Relaxed structures from a DFT study of Zn substituting for Cu at the (112)[1-10] symmetric tilt grain boundary in θ-CuAl2

They can include metastable forms and reference structures, such as a clean host or a free molecule. Learned potentials proposed many of the starting structures, and made any amorphous part.

A slab (Al92Cu45Zn), relaxed in r2SCAN with the first 26 atoms held:
138
Lattice="8.4873 4.8752 0 0 9.7504 0 0 0 36.73" pbc="T T F"
Al 4.653 9.861 16.33
Cu 5.326 12.283 16.344
Cu 1.134 2.365 16.442
Cu 1.128 7.278 16.404
Cu 5.34 7.372 16.353
Al 7.498 8.501 16.944
Al 7.402 13.268 17.236
Al 3.289 3.054 17.622
Al 3.202 7.982 17.62
Al 0.022 5.878 18.091
Al 8.321 5.877 18.073
Cu 2.542 5.522 18.235
Cu 2.274 10.495 18.33
Al 5.314 6.227 18.544
Cu 5.461 8.673 18.502
Al 5.428 11.358 18.605
Al 1.071 3.484 19.176
Al 1.094 8.432 19.334
Cu 7.394 7.242 19.864
Cu 7.496 12.094 19.878
Cu 3.29 2.313 19.969
Cu 3.291 7.186 19.957
Al 6.75 4.679 20.083
Al 3.899 9.619 20.14
Al 6.899 9.654 20.135
Al 3.986 4.658 20.159
Al 3.204 8.316 6.541
Al 3.199 3.481 6.975
Cu 3.198 6.043 7.176
Al 7.554 6.231 7.543
Al 7.322 11.102 7.538
Al 1.127 4.963 7.659
Al 5.257 4.969 7.692
Cu 1.132 7.436 7.792
Cu 5.269 7.443 7.805
Cu 1.136 2.539 7.92
Cu 5.263 12.294 7.932
Al 1.75 9.945 7.955
Al 4.639 9.95 7.977
Al 7.39 8.649 8.604
Al 7.49 13.519 8.595
Al 3.203 7.393 9.348
Al 3.203 2.401 9.47
Cu 1.093 3.79 10.005
Cu 5.311 3.796 10.025
Al 0.334 6.222 10.022
Al 6.064 6.238 10.046
Cu 1.068 8.616 10.009
Cu 5.325 8.626 10.041
Al 0.315 1.348 10.063
Al 6.084 11.11 10.081
Al 3.201 5.058 10.682
Al 3.194 9.832 10.71
Al 7.44 8.579 11.436
Al 7.438 13.453 11.434
Al 1.838 2.514 12.096
Cu 1.074 4.947 12.102
Cu 5.317 4.962 12.131
Al 1.842 7.389 12.088
Al 4.541 7.404 12.113
Cu 1.065 9.822 12.105
Cu 5.322 9.841 12.147
Al 4.559 12.284 12.12
Al 7.439 6.228 12.747
Al 7.44 11.101 12.752
Al 3.195 4.885 13.523
Al 3.191 9.728 13.518
Cu 1.066 1.269 14.181
Al 0.256 3.646 14.15
Al 6.098 3.706 14.211
Cu 1.058 6.145 14.175
Cu 5.324 6.173 14.214
Al 0.271 8.527 14.164
Al 6.086 8.587 14.227
Cu 5.315 11.037 14.23
Al 3.188 2.527 14.851
Al 3.192 7.407 14.861
Al 7.442 5.952 15.543
Al 7.451 10.952 15.559
Al 1.78 4.774 16.07
Al 1.817 9.681 16.084
Al 4.598 4.947 16.241
Al 1.144 1.103 20.709
Al 1.184 5.895 20.693
Al 5.378 7.289 21.395
Al 5.403 12.122 21.387
Cu 7.51 6.037 22.044
Al 2.462 3.541 22.134
Cu 3.275 6.015 22.134
Al 2.489 8.416 22.136
Al 8.3 8.424 22.089
Cu 7.551 10.93 22.093
Al 8.313 13.327 22.073
Cu 3.271 10.901 22.156
Al 5.396 4.735 22.733
Al 5.398 9.607 22.741
Al 1.135 1.228 23.545
Al 1.154 6.108 23.552
Cu 7.524 4.836 24.138
Al 4 2.392 24.247
Cu 3.243 4.81 24.213
Al 4.007 7.266 24.245
Al 6.744 7.259 24.154
Cu 3.247 9.686 24.219
Cu 7.529 9.698 24.152
Al 6.743 12.138 24.154
Al 1.144 3.564 24.913
Al 1.144 8.455 24.912
Al 5.36 4.931 25.472
Al 5.366 9.764 25.489
Cu 7.496 8.451 26.234
Al 8.347 10.982 26.23
Cu 7.498 13.341 26.217
Al 2.518 6.101 26.333
Al 8.323 6.089 26.274
Al 2.521 10.967 26.336
Cu 3.235 3.639 26.358
Cu 3.237 8.51 26.36
Al 5.313 12.136 26.918
Al 5.31 7.287 27.002
Al 1.034 3.65 27.776
Al 1.04 8.536 27.787
Al 6.396 4.95 27.861
Al 6.496 9.902 27.86
Cu 7.323 12.282 28.547
Cu 3.285 2.4 28.575
Al 3.435 4.849 28.573
Cu 3.244 7.271 28.593
Cu 7.367 7.285 28.559
Al 3.469 9.712 28.588
Al 1.081 1.245 28.949
Al 0.981 6.101 28.939
Cu 5.381 8.586 29.588
Zn 5.281 3.684 29.919
Al 5.322 6.252 29.948
Al 5.38 11.009 30
Al 7.699 4.694 30.145
Al 7.686 9.379 30.19

A slab (Al92Cu45Zn), relaxed in r2SCAN with the first 26 atoms held:
138
Lattice="8.4873 4.8752 0 0 9.7504 0 0 0 36.73" pbc="T T F"
Al 4.653 9.861 16.33
Cu 5.326 12.283 16.344
Cu 1.134 2.365 16.442
Cu 1.128 7.278 16.404
Cu 5.34 7.372 16.353
Al 7.498 8.501 16.944
Al 7.402 13.268 17.236
Al 3.289 3.054 17.622
Al 3.202 7.982 17.62
Al 0.022 5.878 18.091
Al 8.321 5.877 18.073
Cu 2.542 5.522 18.235
Cu 2.274 10.495 18.33
Al 5.314 6.227 18.544
Cu 5.461 8.673 18.502
Al 5.428 11.358 18.605
Al 1.071 3.484 19.176
Al 1.094 8.432 19.334
Cu 7.394 7.242 19.864
Cu 7.496 12.094 19.878
Cu 3.29 2.313 19.969
Cu 3.291 7.186 19.957
Al 6.75 4.679 20.083
Al 3.899 9.619 20.14
Al 6.899 9.654 20.135
Al 3.986 4.658 20.159
Al 3.206 8.313 6.539
Al 3.201 3.481 6.976
Cu 3.199 6.041 7.18
Al 7.556 6.229 7.543
Al 7.323 11.1 7.535
Al 1.126 4.961 7.652
Al 5.259 4.967 7.694
Cu 1.134 7.434 7.791
Cu 5.271 7.442 7.806
Cu 1.138 2.537 7.918
Cu 5.264 12.293 7.93
Al 1.752 9.943 7.954
Al 4.641 9.947 7.976
Al 7.392 8.647 8.604
Al 7.492 13.517 8.595
Al 3.205 7.394 9.348
Al 3.206 2.398 9.469
Cu 1.096 3.788 10.001
Cu 5.314 3.793 10.025
Al 0.335 6.219 10.018
Al 6.066 6.236 10.046
Cu 1.069 8.614 10.009
Cu 5.327 8.625 10.041
Al 0.318 1.346 10.061
Al 6.086 11.107 10.079
Al 3.204 5.055 10.678
Al 3.196 9.832 10.71
Al 7.443 8.579 11.436
Al 7.439 13.451 11.435
Al 1.841 2.513 12.094
Cu 1.077 4.946 12.099
Cu 5.318 4.961 12.131
Al 1.843 7.388 12.086
Al 4.542 7.403 12.113
Cu 1.066 9.82 12.104
Cu 5.324 9.84 12.146
Al 4.559 12.283 12.12
Al 7.441 6.226 12.746
Al 7.442 11.098 12.753
Al 3.197 4.88 13.523
Al 3.193 9.727 13.518
Al 0.26 3.644 14.148
Cu 1.068 1.267 14.18
Al 6.098 3.704 14.21
Cu 1.062 6.144 14.172
Cu 5.326 6.171 14.213
Al 0.273 8.525 14.165
Al 6.088 8.586 14.226
Cu 5.317 11.036 14.23
Al 3.189 2.525 14.852
Al 3.193 7.404 14.864
Al 7.443 5.953 15.543
Al 7.454 10.949 15.558
Al 1.781 4.774 16.07
Al 1.819 9.681 16.084
Al 4.599 4.947 16.24
Al 1.152 1.103 20.707
Al 1.188 5.895 20.699
Al 5.382 7.298 21.401
Al 5.398 12.127 21.377
Cu 7.515 6.04 22.037
Al 2.486 3.545 22.134
Cu 3.291 6.024 22.14
Al 8.311 8.43 22.08
Cu 7.542 10.938 22.092
Al 8.318 13.331 22.072
Al 2.504 8.42 22.157
Cu 3.278 10.896 22.161
Al 5.399 4.735 22.754
Al 5.395 9.617 22.793
Al 1.157 1.208 23.526
Al 1.158 6.128 23.537
Cu 7.529 4.833 24.129
Al 6.739 7.269 24.146
Cu 7.516 9.721 24.145
Al 4.04 2.401 24.242
Cu 3.267 4.836 24.227
Al 6.743 12.149 24.162
Al 4.023 7.265 24.283
Cu 3.291 9.688 24.252
Al 1.147 3.582 24.762
Al 1.179 8.452 24.9
Al 5.415 4.951 25.554
Al 5.409 9.8 25.663
Al 8.396 6.141 26.116
Cu 7.477 8.489 26.214
Cu 7.543 13.35 26.219
Cu 3.308 3.656 26.347
Al 8.235 10.95 26.276
Al 2.472 6.058 26.378
Cu 3.266 8.48 26.396
Al 2.64 10.951 26.353
Al 5.392 12.19 26.948
Al 5.43 7.337 27.077
Al 1.101 3.524 27.422
Al 1.034 8.44 27.756
Al 6.75 5.093 27.941
Al 7.238 9.504 28.46
Cu 3.204 2.319 28.608
Cu 3.257 7.176 28.573
Cu 7.382 12.179 28.574
Al 3.259 4.716 28.75
Al 3.226 9.611 28.737
Al 0.88 1.171 28.845
Al 0.994 6.053 28.949
Cu 5.346 3.651 29.465
Cu 5.288 8.48 29.479
Al 5.318 10.996 29.542
Al 5.156 6.097 29.895
Zn 1.138 3.623 29.979
Al 7.431 7.315 30.245
Al 7.492 4.511 30.396

A slab (Al92Cu45Zn), relaxed in r2SCAN with the first 26 atoms held:
138
Lattice="8.4873 4.8752 0 0 9.7504 0 0 0 36.73" pbc="T T F"
Al 4.653 9.861 16.33
Cu 5.326 12.283 16.344
Cu 1.134 2.365 16.442
Cu 1.128 7.278 16.404
Cu 5.34 7.372 16.353
Al 7.498 8.501 16.944
Al 7.402 13.268 17.236
Al 3.289 3.054 17.622
Al 3.202 7.982 17.62
Al 0.022 5.878 18.091
Al 8.321 5.877 18.073
Cu 2.542 5.522 18.235
Cu 2.274 10.495 18.33
Al 5.314 6.227 18.544
Cu 5.461 8.673 18.502
Al 5.428 11.358 18.605
Al 1.071 3.484 19.176
Al 1.094 8.432 19.334
Cu 7.394 7.242 19.864
Cu 7.496 12.094 19.878
Cu 3.29 2.313 19.969
Cu 3.291 7.186 19.957
Al 6.75 4.679 20.083
Al 3.899 9.619 20.14
Al 6.899 9.654 20.135
Al 3.986 4.658 20.159
Al 3.203 8.315 6.542
Al 3.199 3.48 6.975
Cu 3.197 6.042 7.176
Al 7.554 6.231 7.543
Al 7.322 11.102 7.539
Al 1.127 4.963 7.66
Al 5.257 4.969 7.692
Cu 1.132 7.436 7.792
Cu 5.268 7.443 7.806
Cu 1.136 2.539 7.921
Cu 5.262 12.294 7.932
Al 1.749 9.945 7.955
Al 4.639 9.949 7.977
Al 7.389 8.648 8.604
Al 7.49 13.519 8.595
Al 3.202 7.392 9.349
Al 3.203 2.401 9.47
Cu 1.092 3.79 10.005
Cu 5.311 3.796 10.025
Al 0.333 6.222 10.023
Al 6.063 6.238 10.046
Cu 1.067 8.616 10.01
Cu 5.324 8.626 10.041
Al 0.315 1.348 10.063
Al 6.083 11.109 10.081
Al 3.2 5.057 10.683
Al 3.193 9.832 10.71
Al 7.439 8.579 11.436
Al 7.437 13.453 11.434
Al 1.837 2.514 12.097
Cu 1.074 4.947 12.103
Cu 5.317 4.962 12.131
Al 1.841 7.39 12.089
Al 4.541 7.404 12.114
Cu 1.064 9.822 12.105
Cu 5.321 9.841 12.146
Al 4.558 12.285 12.12
Al 7.439 6.228 12.747
Al 7.439 11.101 12.752
Al 3.195 4.884 13.523
Al 3.19 9.728 13.518
Cu 1.065 1.269 14.181
Al 0.256 3.646 14.151
Al 6.098 3.706 14.211
Cu 1.058 6.145 14.175
Cu 5.324 6.172 14.214
Al 0.271 8.528 14.165
Al 6.085 8.587 14.227
Cu 5.314 11.037 14.23
Al 3.188 2.527 14.85
Al 3.192 7.406 14.861
Al 7.441 5.952 15.543
Al 7.451 10.952 15.56
Al 1.78 4.774 16.07
Al 1.817 9.681 16.084
Al 4.599 4.947 16.242
Al 1.145 1.104 20.709
Al 1.183 5.895 20.694
Al 5.376 7.285 21.395
Al 5.402 12.126 21.387
Cu 7.511 6.039 22.043
Al 2.465 3.54 22.137
Cu 3.272 6.01 22.135
Al 2.488 8.412 22.134
Al 8.302 8.425 22.089
Cu 7.548 10.932 22.093
Al 8.312 13.328 22.07
Cu 3.27 10.9 22.157
Al 5.391 4.735 22.745
Al 5.396 9.606 22.733
Al 1.136 1.229 23.544
Al 1.153 6.102 23.553
Cu 7.521 4.836 24.131
Al 6.732 7.261 24.146
Cu 3.242 4.803 24.223
Al 3.994 7.257 24.25
Cu 3.244 9.681 24.217
Cu 7.524 9.705 24.151
Al 6.738 12.143 24.151
Al 3.997 2.389 24.257
Al 1.143 3.566 24.915
Al 1.148 8.448 24.9
Al 5.358 4.916 25.5
Al 5.355 9.771 25.477
Al 8.346 6.111 26.237
Cu 7.483 8.46 26.218
Cu 7.516 13.348 26.207
Al 2.51 6.085 26.338
Al 2.537 10.948 26.345
Al 8.333 10.976 26.255
Cu 3.225 3.607 26.384
Cu 3.236 8.507 26.366
Al 5.339 12.164 26.927
Al 5.302 7.268 26.998
Al 1.02 3.653 27.78
Al 1.052 8.509 27.773
Al 6.5 4.982 27.876
Al 6.436 9.876 27.854
Al 3.512 4.884 28.543
Cu 7.35 7.348 28.521
Cu 7.356 12.215 28.517
Cu 3.257 7.273 28.609
Al 3.465 9.691 28.624
Zn 3.254 2.428 28.873
Al 0.947 1.174 28.963
Al 1.028 6.095 28.962
Cu 5.364 3.699 29.638
Cu 5.382 8.586 29.635
Al 5.38 6.219 29.968
Al 5.482 11.066 30.041
Al 7.643 4.509 30.239
Al 7.712 9.386 30.152

A slab (Al92Cu45Zn), relaxed in r2SCAN with the first 26 atoms held:
138
Lattice="8.4873 4.8752 0 0 9.7504 0 0 0 36.73" pbc="T T F"
Al 4.653 9.861 16.33
Cu 5.326 12.283 16.344
Cu 1.134 2.365 16.442
Cu 1.128 7.278 16.404
Cu 5.34 7.372 16.353
Al 7.498 8.501 16.944
Al 7.402 13.268 17.236
Al 3.289 3.054 17.622
Al 3.202 7.982 17.62
Al 0.022 5.878 18.091
Al 8.321 5.877 18.073
Cu 2.542 5.522 18.235
Cu 2.274 10.495 18.33
Al 5.314 6.227 18.544
Cu 5.461 8.673 18.502
Al 5.428 11.358 18.605
Al 1.071 3.484 19.176
Al 1.094 8.432 19.334
Cu 7.394 7.242 19.864
Cu 7.496 12.094 19.878
Cu 3.29 2.313 19.969
Cu 3.291 7.186 19.957
Al 6.75 4.679 20.083
Al 3.899 9.619 20.14
Al 6.899 9.654 20.135
Al 3.986 4.658 20.159
Al 3.215 8.335 6.505
Al 3.267 3.54 6.866
Cu 3.211 6.069 7.131
Al 7.326 11.11 7.525
Al 7.485 6.218 7.575
Zn 1.155 2.52 7.708
Al 1.161 5.012 7.668
Al 5.221 4.987 7.771
Cu 1.132 7.449 7.784
Cu 5.263 7.463 7.813
Cu 5.263 12.303 7.922
Al 1.771 9.88 8.012
Al 4.633 9.96 7.976
Al 7.372 8.679 8.596
Al 7.492 13.516 8.599
Al 3.202 7.391 9.337
Al 3.24 2.417 9.453
Cu 1.102 3.754 9.943
Cu 5.329 3.797 10.036
Al 0.335 6.208 10.017
Cu 1.061 8.604 10.027
Cu 5.311 8.638 10.047
Al 0.305 1.332 10.08
Al 6.061 6.259 10.074
Al 6.089 11.111 10.077
Al 3.2 5.054 10.666
Al 3.186 9.841 10.713
Al 7.448 8.577 11.415
Al 7.437 13.449 11.447
Al 1.843 2.51 12.075
Cu 1.077 4.933 12.08
Cu 5.313 4.965 12.138
Al 1.837 7.379 12.092
Al 4.532 7.41 12.123
Cu 1.064 9.816 12.116
Cu 5.321 9.843 12.148
Al 4.561 12.287 12.123
Al 7.438 6.234 12.748
Al 7.446 11.088 12.746
Al 3.191 4.877 13.514
Al 3.191 9.731 13.523
Al 0.259 3.647 14.14
Cu 1.067 1.272 14.181
Al 6.098 3.709 14.215
Cu 1.058 6.137 14.171
Cu 5.324 6.174 14.216
Al 0.271 8.522 14.171
Al 6.088 8.588 14.229
Cu 5.318 11.039 14.228
Al 3.189 2.528 14.853
Al 3.189 7.402 14.858
Al 7.444 5.954 15.542
Al 7.454 10.951 15.556
Al 1.782 4.773 16.067
Al 1.818 9.682 16.084
Al 4.6 4.947 16.244
Al 1.143 1.104 20.708
Al 1.185 5.894 20.693
Al 5.377 7.289 21.394
Al 5.402 12.126 21.386
Cu 7.509 6.038 22.043
Al 2.465 3.541 22.136
Cu 3.275 6.016 22.137
Al 2.487 8.416 22.136
Al 8.302 8.424 22.088
Cu 7.551 10.931 22.09
Al 8.311 13.328 22.07
Cu 3.271 10.902 22.159
Al 5.394 4.734 22.741
Al 5.396 9.607 22.739
Al 1.135 1.23 23.54
Al 1.154 6.108 23.551
Cu 7.523 4.835 24.134
Al 6.739 7.262 24.15
Cu 7.526 9.707 24.149
Cu 3.243 4.811 24.217
Cu 3.243 9.689 24.222
Al 6.741 12.141 24.151
Al 4.001 2.393 24.257
Al 4 7.267 24.253
Al 1.145 3.57 24.907
Al 1.146 8.449 24.908
Al 5.359 4.918 25.489
Al 5.358 9.793 25.484
Al 8.348 6.106 26.234
Cu 7.501 8.461 26.219
Al 8.344 10.98 26.246
Cu 7.503 13.339 26.211
Cu 3.228 3.637 26.36
Al 2.527 6.094 26.351
Cu 3.233 8.514 26.361
Al 2.53 10.967 26.356
Al 5.308 7.29 26.99
Al 5.308 12.174 26.991
Al 1.041 3.644 27.782
Al 1.039 8.517 27.779
Al 6.459 9.875 27.848
Al 6.482 5.003 27.851
Cu 7.355 7.359 28.539
Cu 7.357 12.223 28.537
Cu 3.257 2.388 28.596
Al 3.44 4.827 28.605
Cu 3.26 7.263 28.594
Al 3.426 9.701 28.62
Al 1.001 1.218 28.953
Al 1.012 6.094 28.957
Cu 5.366 3.724 29.608
Cu 5.36 8.6 29.614
Al 5.344 6.228 29.934
Al 5.334 11.105 29.939
Al 7.642 4.575 30.193
Al 7.633 9.478 30.19
